DFT results

V2OCl2 (Fddd); r2SCAN+U; net magnetic moment 0.00 μB/atom
Au2TlP2 (Cmcm); r2SCAN+rVV10; formation energy -0.18 eV/atom
Li17Fe6N12 (I222); DFT-r2SCAN (remark: the magnetic order is undecided); net magnetic moment 0.00 μB/atom
YbCl2 (Pbca); DFT-r2SCAN; net magnetic moment 0.00 μB/atom
NaReO4 (Cmcm); DFT-PBE; net magnetic moment 0.00 μB/atom
Cs2HgPt2Se4 (Fmmm); DFT-HSE06; computed least direct gap 1.63 eV
Lu2Co5B4 (Fmmm); DFT-r2SCAN; volume 10.8 Å³/atom
As2Te3 (Cm); rev-vdW-DF2; exfoliation energy 24.5 meV/Å²
RuB (Cmcm); DFT-r2SCAN; net magnetic moment 0.00 μB/atom
PbFCl-type EuIF; r2SCAN+U, with Eu²⁺ and U = 5 eV; position of the lowest empty 4f level by r2SCAN+U 11.5 eV; position of the highest filled 4f level by r2SCAN+U 0.8 eV
Cs2NiCl5 (P4/mmm); r2SCAN+U+rVV10; largest atomic moment 1.11 μB; magnetisation 0.00 T; lead of parallel spins over the best other order -84 meV per magnetic atom
Ba3Ti2Os2O12 (Pn-3m); DFT-r2SCAN; largest atomic moment 1.13 μB; magnetisation 0.00 T; size of the spin polarisation at Fermi level 0.0 %; lead of parallel spins over the best other order -167.5 meV per magnetic atom